LDA predicts that an atomically thin sheet of ordered AlSe$_{0.5}$S$_{0.5}$ in R3m (3 layers) (remark: doubtful) has a valence band maximum below the vacuum level of 5.55 eV.
r²SCAN predicts that an atomically thin sheet of rucklidgeite (PbBi$_2$Te$_4$) (1 layer) has a valence band maximum below the vacuum level of 5.61 eV.
r²SCAN predicts that a Sn$_2$Sb$_2$SeTe$_4$(010) slab in Cm (6.1 Å film) has a valence band maximum below the vacuum level of 4.27 eV.
LDA gives a zircon-type BNbO$_4$(110) slab (6.5 Å film) a valence band maximum below the vacuum level of 8.15 eV.
PBE predicts that the (10-10) surface of Sc2InAl3N6 in P31m (14.8 Å film) has a valence band maximum below the vacuum level of 4.25 eV.
r²SCAN predicts that the (10$\bar{1}$0) surface of chromic fluoride (CrF$_3$) in R$\bar{3}$c (7.1 Å film) has a valence band maximum below the vacuum level of 6.91 eV.
HSE06@PBE gives an ordered Ga$_{0.5}$Al$_{0.5}$P(100) slab in P$\bar{4}$m2 (9.7 Å film) a valence band maximum below the vacuum level of 5.99 eV.
PBE+D3(BJ) gives an atomically thin sheet of ZrSnS$_4$ in P2/m (4 layers) a valence band maximum below the vacuum level of 6.46 eV.
PW91 predicts that a beta-zinc pyrovanadate(110) slab (10.1 Å film) has a valence band maximum below the vacuum level of 7.29 eV.
HSE06 predicts that an ordered PbSe$_{0.5}$Te$_{0.5}$(11$\bar{2}$0) slab in R$\bar{3}$m (4.4 Å film) has a valence band maximum below the vacuum level of 5.08 eV.
vdW-DF-cx predicts that a sheet of r-BN in R3m (4 layers) (remark: doubtful) has a valence band maximum below the vacuum level of 5.43 eV.
PBE predicts that a wurtzite magnesium telluride(11$\bar{2}$0) slab (9.2 Å film) has a valence band maximum below the vacuum level of 5.90 eV.
B3LYP predicts that an atomically thin sheet of SnBi$_2$Te$_4$ has a valence band maximum below the vacuum level of 5.33 eV.
PBE predicts that a thortveitite-type indium digermanate(110) slab (10.6 Å film) has a valence band maximum below the vacuum level of 7.38 eV.
r²SCAN gives a Pb$_3$Cd$_2$Se$_5$(010) slab in C2/m (9.0 Å film) a valence band maximum below the vacuum level of 4.83 eV.
RPBE predicts that an orthorhombic strontium dihydride(001) slab (7.2 Å film) has a valence band maximum below the vacuum level of 4.41 eV.